Simulation summary

[B2GP-PLYP-D3(BJ)//ωB97X-D3(BJ)] gaseous GaMe2(iPr-amd), name: (N,N'-diisopropylacetamidinato)dimethylgallium (remark: not checked against measurements; the ion is at best metastable; a dipole-bound anion wouldn't show in this basis): adiabatic electron affinity Eea = -0.89 eV